DFT results

r2SCAN+rVV10 run on vacuum-separated HfO2 (-111) slab containing 6 cation layers and constructed from the monoclinic structure (space group P21/c), without passivation, 1 Al at Hf sites and 1 H interstitials per 44 Å² cell, dopants in the outermost cation layer (remark: not checked against measurements) finished: mean change on doping in the bond vectors of cation layer 1 (counted from the face near the dopants) = 0.34 Å, mean change on doping in the bond vectors of cation layer 2 (counted from the face near the dopants) = 0.14 Å, mean change on doping in the bond vectors of cation layer 3 (counted from the face near the dopants) = 0.04 Å, mean change on doping in the bond vectors of cation layer 4 (counted from the face near the dopants) = 0.02 Å, mean change on doping in the bond vectors of cation layer 5 (counted from the face near the dopants) = 0.01 Å, mean change on doping in the bond vectors of cation layer 6 (counted from the face near the dopants) = 0.01 Å